Computed values

Crystal & Space group & Case & Method & Mean radial displacement of the defect's first coordination shell (positive outward) [Å] & Maximum host-atom displacement Δr_max [Å] \\
\hline
RuNi2AgAl4 & P4/mmm & neutral Ag vacancy, 32-atom cell & LDA & -0.134 & 0.135 \\
Hf1 S1 Te1 & P3m1, no. 156 & neutral S_Te, supercell of 27 atoms & PBE+D3(BJ) & -0.045 & 0.055 \\